Relaxed structures from a DFT study of interstitial Hf at the 30° Shockley partial in Si (Fd-3m)

They can include metastable forms and reference structures, such as a clean host or a free molecule. Learned potentials proposed many of the starting structures, and made any amorphous part.

The defect in the dipole's cell (HfSi576), relaxed in r2SCAN:
577
Lattice="20.5541 -18.8822 0.9265 19.5229 18.8822 -0.7957 0 0 15.3992" pbc="T T T"
Si 11.994 9.025 -0.314
Si 27.567 9.823 -0.262
Si 25.385 6.667 -0.171
Si 25.363 9.017 -0.183
Si 14.232 9.81 -0.202
Si 14.255 12.179 -0.183
Si 16.554 3.532 -0.083
Si 23.235 3.53 -0.062
Si 16.501 5.888 -0.15
Si 23.174 5.882 -0.122
Si 18.727 6.668 -0.122
Si 18.707 9.024 -0.139
Si 20.931 9.806 -0.134
Si 20.938 12.163 -0.109
Si 23.158 12.948 -0.134
Si 16.497 12.956 -0.12
Si 16.554 15.316 -0.052
Si 23.193 15.305 -0.071
Si 21.026 2.741 -0.042
Si 18.798 16.106 -0.025
Si 12.382 -0.413 0.14
Si 18.918 -0.398 0.084
Si 14.554 0.388 0.069
Si 21.123 0.387 0.065
Si 12.424 -2.78 0.264
Si 25.768 -2.777 0.266
Si 28.087 -6.674 0.411
Si 10.29 -6.037 0.433
Si 10.286 -3.728 0.434
Si 30.32 -5.852 0.517
Si 30.322 -3.465 0.46
Si 8.049 -6.727 0.555
Si 5.877 -2.775 0.668
Si 32.569 -2.684 0.807
Si 5.952 -0.394 0.844
Si 3.787 0.407 0.933
Si 39.547 -0.408 1.057
Si 32.71 -0.311 1.126
Si 37.356 0.4 1.097
Si 4.067 2.761 1.158
Si 6.335 3.526 1.241
Si 6.379 5.89 1.318
Si 33.146 3.634 1.42
Si 33.145 5.966 1.474
Si 8.628 6.642 1.52
Si 28.696 6.711 1.627
Si 28.689 9.053 1.636
Si 10.878 9.832 1.585
Si 9.188 -0.626 1.714
Si 10.954 2.691 1.68
Si 13.139 5.876 1.683
Si 26.506 5.881 1.741
Si 15.357 9.03 1.736
Si 30.923 3.058 1.78
Si 13.178 3.514 1.763
Si 26.556 3.525 1.811
Si 19.844 5.88 1.813
Si 15.369 6.668 1.76
Si 22.061 6.663 1.804
Si 22.038 9.016 1.787
Si 17.589 9.81 1.782
Si 24.254 9.798 1.75
Si 24.254 12.147 1.773
Si 17.605 12.171 1.807
Si 19.835 12.953 1.825
Si 17.684 2.743 1.865
Si 24.353 2.74 1.864
Si 19.901 3.525 1.872
Si 19.885 15.31 1.893
Si 22.111 16.105 1.878
Si 28.795 -0.46 1.964
Si 15.6 -0.402 2.042
Si 22.268 -0.405 1.984
Si 11.248 0.365 2.036
Si 17.805 0.39 2.006
Si 24.472 0.388 1.958
Si 17.97 -16.114 2.085
Si 20.195 -15.32 2.071
Si 20.243 -12.963 2.145
Si 20.181 -3.536 2.115
Si 15.728 -2.756 2.128
Si 22.399 -2.757 2.124
Si 22.472 -12.181 2.164
Si 15.834 -12.145 2.195
Si 15.829 -9.8 2.225
Si 22.489 -9.822 2.196
Si 18.044 -9.022 2.189
Si 24.721 -9.046 2.246
Si 18.02 -6.671 2.179
Si 24.71 -6.684 2.226
Si 13.572 -5.908 2.241
Si 20.237 -5.89 2.171
Si 13.529 -3.555 2.191
Si 26.911 -3.54 2.236
Si 11.39 -9.069 2.347
Si 26.942 -5.902 2.309
Si 9.171 -2.886 2.325
Si 29.147 -2.755 2.341
Si 29.203 -9.859 2.406
Si 11.377 -6.73 2.369
Si 30.83 0.706 2.358
Si 31.448 -6.671 2.471
Si 6.943 -5.957 2.499
Si 6.962 -3.619 2.543
Si 33.689 -5.895 2.651
Si 33.729 -3.524 2.712
Si 7.257 0.363 2.692
Si 35.996 -2.767 2.799
Si 2.715 -0.408 2.852
Si 0.524 0.398 2.898
Si 36.218 -0.403 2.985
Si 34.037 0.419 3.047
Si 7.482 2.703 3.148
Si 34.2 2.785 3.299
Si 32.032 6.716 3.425
Si 9.752 3.429 3.536
Si 9.756 5.82 3.479
Si 11.994 9.024 3.537
Si 29.787 6.04 3.568
Si 11.991 6.644 3.581
Si 14.229 9.818 3.647
Si 27.582 9.809 3.589
Si 14.322 2.734 3.73
Si 27.643 2.762 3.749
Si 29.763 3.737 3.659
Si 16.496 5.883 3.701
Si 23.182 5.879 3.726
Si 18.722 6.665 3.729
Si 25.393 6.668 3.673
Si 18.706 9.023 3.709
Si 25.369 9.019 3.664
Si 20.931 9.807 3.714
Si 14.246 12.191 3.665
Si 20.944 12.164 3.738
Si 23.167 12.95 3.713
Si 16.489 12.96 3.731
Si 21.027 2.74 3.808
Si 16.548 3.525 3.77
Si 23.235 3.524 3.786
Si 16.538 15.321 3.801
Si 23.215 15.307 3.773
Si 18.78 16.108 3.828
Si 18.956 -0.397 3.923
Si 25.536 -0.405 3.92
Si 14.443 0.384 3.95
Si 21.159 0.388 3.906
Si 27.71 0.398 3.854
Si 21.278 -16.117 3.988
Si 16.891 -15.307 4.034
Si 23.521 -15.324 4.016
Si 19.059 -2.751 4.029
Si 12.23 -0.431 4.046
Si 16.921 -12.952 4.103
Si 23.578 -12.965 4.092
Si 19.141 -12.17 4.079
Si 19.149 -9.814 4.111
Si 21.373 -9.034 4.117
Si 21.353 -6.677 4.105
Si 16.905 -5.893 4.105
Si 23.579 -5.901 4.135
Si 16.851 -3.54 4.053
Si 23.528 -3.544 4.071
Si 12.418 -2.777 4.121
Si 25.75 -2.753 4.116
Si 25.82 -12.192 4.16
Si 12.511 -9.834 4.244
Si 25.845 -9.826 4.184
Si 14.716 -9.029 4.162
Si 14.695 -6.68 4.154
Si 28.086 -9.049 4.304
Si 28.093 -6.671 4.26
Si 10.246 -5.918 4.29
Si 10.227 -3.556 4.297
Si 30.354 -3.484 4.313
Si 8.046 -6.727 4.406
Si 30.335 -5.865 4.367
Si 5.919 -2.795 4.51
Si 6.133 -0.433 4.63
Si 32.629 -2.741 4.651
Si 3.926 0.389 4.735
Si 30.913 0.618 4.808
Si 39.462 -0.403 4.928
Si 32.974 -0.403 4.985
Si 37.257 0.401 4.979
Si 4.089 2.753 4.995
Si 6.351 3.516 5.073
Si 6.389 5.884 5.159
Si 33.135 3.62 5.255
Si 33.142 5.956 5.326
Si 30.938 2.872 5.448
Si 8.634 6.641 5.365
Si 10.879 9.831 5.438
Si 10.927 2.677 5.545
Si 13.13 5.866 5.536
Si 28.692 6.733 5.526
Si 28.687 9.067 5.514
Si 13.163 3.498 5.618
Si 26.499 5.9 5.6
Si 15.362 6.661 5.608
Si 22.063 6.662 5.65
Si 15.355 9.026 5.581
Si 22.038 9.015 5.635
Si 17.588 9.807 5.629
Si 24.254 9.795 5.598
Si 24.25 12.144 5.626
Si 28.962 -0.37 5.724
Si 17.687 2.744 5.713
Si 24.34 2.742 5.725
Si 19.903 3.526 5.721
Si 26.534 3.547 5.663
Si 19.846 5.881 5.66
Si 17.607 12.167 5.65
Si 19.838 12.953 5.668
Si 19.891 15.311 5.732
Si 22.12 16.107 5.715
Si 15.635 -0.402 5.848
Si 17.831 0.392 5.829
Si 24.448 0.388 5.839
Si 17.952 -16.115 5.945
Si 20.183 -15.321 5.926
Si 22.251 -0.404 5.86
Si 20.237 -12.963 5.997
Si 15.83 -12.153 6.045
Si 22.467 -12.177 6.016
Si 22.489 -9.817 6.046
Si 18.042 -9.025 6.041
Si 18.016 -6.673 6.033
Si 20.233 -5.892 6.023
Si 13.536 -3.557 6.04
Si 20.177 -3.538 5.968
Si 15.733 -2.755 5.97
Si 22.394 -2.757 5.976
Si 11.093 0.346 5.986
Si 15.826 -9.805 6.077
Si 24.723 -9.038 6.097
Si 24.716 -6.675 6.075
Si 13.578 -5.909 6.084
Si 26.918 -3.52 6.073
Si 29.156 -2.704 6.149
Si 11.39 -9.068 6.174
Si 11.381 -6.731 6.171
Si 26.951 -5.887 6.153
Si 29.204 -9.86 6.255
Si 31.448 -6.671 6.33
Si 9.145 -2.877 6.303
Si 6.937 -5.963 6.354
Si 6.944 -3.625 6.421
Si 33.691 -5.9 6.517
Si 33.732 -3.531 6.596
Si 2.769 -0.405 6.638
Si 7.096 0.392 6.643
Si 35.993 -2.765 6.667
Si 0.572 0.399 6.695
Si 36.147 -0.399 6.909
Si 9.145 -0.624 6.956
Si 33.938 0.426 7.01
Si 7.453 2.721 7.018
Si 34.161 2.785 7.163
Si 9.749 5.825 7.332
Si 32.032 6.718 7.275
Si 9.737 3.438 7.392
Si 29.85 3.55 7.438
Si 29.833 5.91 7.4
Si 11.988 6.644 7.433
Si 11.996 9.022 7.387
Si 27.568 9.824 7.445
Si 16.5 5.889 7.549
Si 25.383 6.673 7.528
Si 25.362 9.021 7.516
Si 14.234 9.808 7.496
Si 14.259 12.175 7.514
Si 14.335 2.734 7.577
Si 27.66 2.766 7.578
Si 16.553 3.533 7.618
Si 23.229 3.529 7.642
Si 23.174 5.882 7.579
Si 18.726 6.668 7.577
Si 18.706 9.025 7.559
Si 20.93 9.808 7.563
Si 20.937 12.164 7.588
Si 23.157 12.95 7.562
Si 16.501 12.952 7.578
Si 16.56 15.311 7.648
Si 23.192 15.306 7.626
Si 25.628 -0.4 7.742
Si 27.835 0.421 7.657
Si 21.022 2.74 7.661
Si 18.802 16.105 7.674
Si 21.296 -16.117 7.826
Si 12.381 -0.413 7.84
Si 18.92 -0.398 7.784
Si 14.553 0.387 7.768
Si 21.126 0.386 7.767
Si 16.866 -15.316 7.892
Si 23.536 -15.326 7.853
Si 23.584 -12.967 7.934
Si 19.135 -12.174 7.931
Si 16.843 -3.538 7.905
Si 23.534 -3.538 7.918
Si 19.051 -2.751 7.881
Si 16.913 -12.959 7.957
Si 25.827 -12.197 8.003
Si 19.148 -9.817 7.962
Si 25.848 -9.828 8.031
Si 14.71 -9.033 8.013
Si 21.373 -9.034 7.968
Si 14.685 -6.683 8.007
Si 21.357 -6.676 7.954
Si 16.896 -5.892 7.956
Si 23.584 -5.896 7.984
Si 12.424 -2.78 7.965
Si 25.759 -2.75 7.96
Si 12.497 -9.818 8.095
Si 28.089 -6.665 8.109
Si 10.289 -6.036 8.134
Si 10.285 -3.728 8.134
Si 28.086 -9.046 8.151
Si 30.324 -5.841 8.212
Si 30.327 -3.448 8.158
Si 8.049 -6.726 8.258
Si 5.876 -2.773 8.364
Si 32.598 -2.72 8.522
Si 5.951 -0.393 8.536
Si 3.786 0.408 8.623
Si 39.557 -0.409 8.746
Si 37.369 0.399 8.79
Si 4.068 2.761 8.854
Si 6.336 3.527 8.938
Si 32.818 -0.377 8.955
Si 6.38 5.891 9.017
Si 33.122 3.607 9.137
Si 33.14 5.945 9.177
Si 8.629 6.644 9.218
Si 28.707 6.707 9.325
Si 28.693 9.049 9.34
Si 10.877 9.838 9.283
Si 9.185 -0.625 9.412
Si 10.953 2.692 9.38
Si 30.913 2.882 9.403
Si 13.139 5.876 9.383
Si 26.506 5.901 9.441
Si 15.358 9.031 9.437
Si 24.251 9.804 9.448
Si 13.177 3.513 9.464
Si 26.555 3.55 9.506
Si 19.843 5.882 9.511
Si 15.369 6.668 9.46
Si 22.059 6.667 9.501
Si 22.036 9.02 9.485
Si 17.59 9.81 9.481
Si 17.607 12.169 9.507
Si 24.252 12.152 9.47
Si 19.837 12.953 9.524
Si 17.683 2.744 9.566
Si 24.359 2.745 9.566
Si 19.901 3.527 9.574
Si 19.887 15.31 9.593
Si 22.114 16.105 9.576
Si 15.599 -0.401 9.741
Si 22.28 -0.401 9.685
Si 28.822 -0.386 9.655
Si 11.246 0.366 9.736
Si 17.804 0.391 9.704
Si 24.487 0.39 9.654
Si 17.982 -16.116 9.778
Si 20.203 -15.32 9.764
Si 20.246 -12.963 9.843
Si 20.181 -3.536 9.814
Si 15.728 -2.755 9.828
Si 22.398 -2.755 9.822
Si 15.827 -12.157 9.899
Si 22.475 -12.18 9.863
Si 15.825 -9.808 9.926
Si 22.49 -9.82 9.895
Si 18.041 -9.026 9.889
Si 24.722 -9.043 9.945
Si 18.019 -6.673 9.878
Si 24.712 -6.681 9.925
Si 13.573 -5.906 9.941
Si 20.236 -5.891 9.87
Si 13.53 -3.553 9.891
Si 26.903 -3.531 9.927
Si 30.884 0.605 9.941
Si 11.39 -9.065 10.048
Si 26.943 -5.894 10.007
Si 9.17 -2.884 10.024
Si 29.125 -2.71 10.019
Si 29.203 -9.856 10.105
Si 11.377 -6.727 10.07
Si 31.45 -6.661 10.171
Si 6.94 -5.951 10.197
Si 6.959 -3.614 10.241
Si 33.7 -5.909 10.356
Si 33.745 -3.546 10.427
Si 7.253 0.363 10.39
Si 36.014 -2.775 10.505
Si 2.725 -0.408 10.544
Si 0.538 0.398 10.59
Si 36.306 -0.42 10.705
Si 34.149 0.39 10.787
Si 7.48 2.703 10.847
Si 34.236 2.763 10.993
Si 32.034 6.714 11.121
Si 9.75 3.429 11.235
Si 9.755 5.821 11.178
Si 11.994 9.028 11.236
Si 29.81 3.687 11.313
Si 29.802 6.003 11.258
Si 11.99 6.646 11.28
Si 27.579 9.819 11.281
Si 14.322 2.734 11.43
Si 27.66 2.776 11.429
Si 16.496 5.884 11.401
Si 23.181 5.887 11.422
Si 18.722 6.666 11.429
Si 25.39 6.683 11.368
Si 18.706 9.024 11.41
Si 25.366 9.031 11.361
Si 14.231 9.816 11.35
Si 20.93 9.808 11.414
Si 14.25 12.187 11.374
Si 20.944 12.165 11.439
Si 16.494 12.955 11.435
Si 23.167 12.95 11.413
Si 21.034 2.744 11.508
Si 16.547 3.526 11.47
Si 23.244 3.535 11.485
Si 16.547 15.314 11.508
Si 23.215 15.308 11.474
Si 18.788 16.107 11.53
Si 18.955 -0.396 11.62
Si 25.544 -0.403 11.622
Si 14.442 0.385 11.649
Si 21.158 0.39 11.6
Si 27.715 0.416 11.552
Si 21.284 -16.117 11.684
Si 16.911 -15.311 11.724
Si 23.524 -15.323 11.713
Si 19.06 -2.75 11.729
Si 12.228 -0.43 11.745
Si 16.929 -12.956 11.802
Si 23.58 -12.965 11.791
Si 19.145 -12.17 11.778
Si 19.151 -9.814 11.81
Si 21.374 -9.033 11.817
Si 21.354 -6.677 11.804
Si 16.906 -5.892 11.804
Si 23.58 -5.9 11.835
Si 16.852 -3.54 11.752
Si 23.528 -3.542 11.769
Si 12.417 -2.775 11.821
Si 25.748 -2.751 11.814
Si 25.822 -12.191 11.859
Si 12.512 -9.836 11.942
Si 25.846 -9.824 11.883
Si 14.717 -9.029 11.861
Si 14.696 -6.68 11.853
Si 28.087 -9.045 12.002
Si 28.095 -6.665 11.959
Si 10.245 -5.913 11.99
Si 10.226 -3.553 11.997
Si 30.336 -3.453 12.004
Si 8.044 -6.719 12.103
Si 30.333 -5.844 12.062
Si 5.918 -2.793 12.21
Si 32.629 -2.747 12.349
Si 6.131 -0.431 12.332
Si 3.924 0.39 12.436
Si 30.988 0.573 12.393
Si 39.508 -0.407 12.632
Si 33.039 -0.423 12.68
Si 37.322 0.399 12.685
Si 4.086 2.753 12.696
Si 6.349 3.517 12.773
Si 33.175 3.603 12.937
Si 6.388 5.885 12.859
Si 33.154 5.943 13.011
Si 31.001 2.809 13.113
Si 8.634 6.642 13.064
Si 10.877 9.838 13.134
Si 10.925 2.678 13.244
Si 13.129 5.867 13.235
Si 28.685 6.743 13.182
Si 28.686 9.076 13.2
Si 13.161 3.499 13.317
Si 26.559 3.565 13.343
Si 26.496 5.912 13.291
Si 15.362 6.661 13.31
Si 22.064 6.664 13.349
Si 15.355 9.025 13.284
Si 22.038 9.016 13.335
Si 17.589 9.806 13.331
Si 24.253 9.796 13.3
Si 24.25 12.145 13.327
Si 28.999 -0.419 13.39
Si 17.689 2.745 13.412
Si 24.36 2.756 13.421
Si 19.905 3.528 13.42
Si 19.847 5.882 13.359
Si 17.609 12.166 13.355
Si 19.839 12.952 13.371
Si 19.893 15.31 13.436
Si 22.121 16.107 13.418
Si 15.635 -0.401 13.547
Si 17.831 0.393 13.526
Si 24.434 0.404 13.516
Si 17.968 -16.115 13.639
Si 20.192 -15.319 13.624
Si 22.243 -0.402 13.553
Si 20.241 -12.963 13.697
Si 15.836 -12.155 13.741
Si 22.469 -12.177 13.716
Si 22.488 -9.819 13.745
Si 18.044 -9.025 13.74
Si 18.018 -6.672 13.732
Si 20.235 -5.891 13.722
Si 13.536 -3.555 13.739
Si 20.18 -3.536 13.667
Si 15.734 -2.755 13.669
Si 22.397 -2.754 13.675
Si 11.092 0.346 13.686
Si 15.829 -9.807 13.775
Si 24.721 -9.042 13.796
Si 24.713 -6.682 13.775
Si 13.579 -5.907 13.782
Si 26.909 -3.54 13.765
Si 11.391 -9.065 13.868
Si 11.381 -6.728 13.869
Si 26.945 -5.901 13.857
Si 29.138 -2.723 13.866
Si 29.204 -9.857 13.954
Si 31.446 -6.662 14.027
Si 9.145 -2.875 14.003
Si 6.936 -5.96 14.053
Si 6.944 -3.623 14.122
Si 33.688 -5.892 14.221
Si 33.725 -3.521 14.3
Si 2.776 -0.406 14.349
Si 7.092 0.392 14.346
Si 35.992 -2.762 14.364
Si 0.582 0.398 14.409
Si 36.185 -0.399 14.592
Si 9.143 -0.623 14.658
Si 33.985 0.432 14.681
Si 7.451 2.721 14.718
Si 34.18 2.784 14.856
Si 9.748 5.827 15.032
Si 32.05 6.718 14.958
Si 9.735 3.439 15.092
Si 29.825 5.976 15.073
Si 11.987 6.646 15.131
Hf 30.219 1.097 15.245
Si 29.839 3.643 15.181
Si 14.335 2.735 15.275
Si 27.641 2.765 15.267
Si 25.563 -0.431 15.426
Si 27.739 0.383 15.4
Si 21.294 -16.117 15.531
Si 16.879 -15.313 15.586
Si 23.533 -15.327 15.556
Si 23.584 -12.968 15.635
Si 19.139 -12.172 15.63
Si 16.844 -3.538 15.604
Si 23.534 -3.543 15.619
Si 19.052 -2.751 15.58
Si 16.919 -12.956 15.654
Si 25.826 -12.199 15.704
Si 19.15 -9.816 15.661
Si 25.846 -9.831 15.731
Si 14.712 -9.032 15.709
Si 21.374 -9.034 15.668
Si 14.685 -6.682 15.705
Si 21.357 -6.677 15.653
Si 16.897 -5.891 15.655
Si 23.583 -5.9 15.683
Si 12.497 -9.816 15.788
Si 28.085 -9.051 15.852
